DFT results

Within HSE, N on Si's site near the interface of SiO2 on Si0.75Ge0.25(001) strained to Si (3.8 angstroms inside the Si0.75Ge0.25 from interface 1) (remark: one site in one model; shallow levels aren't counted) is found to have a preferred charge state in the p-type limit (Fermi level at the Si0.75Ge0.25 VBM) of 0.00 e and a lowest-energy charge state with the Fermi level at the Si0.75Ge0.25 CBM of -1 e.